Computed values

* W at the Σ11 (332)[1-10] symmetric tilt grain boundary in fcc Cu, one solute atom per 1.20 nm²: DFT-PBEsol (remark: the same calculation in r2SCAN missed its lab check) segregation energy from a substitutional site in bulk Cu (negative if bound) (most stable site) -0.24 eV